- Ca3Mo2O7 (Cmc21): HSE06 net spin moment 0.00 μB per atom
- Mn2O5Sr2 (Pbam): r2SCAN+U net spin moment 0.00 μB per atom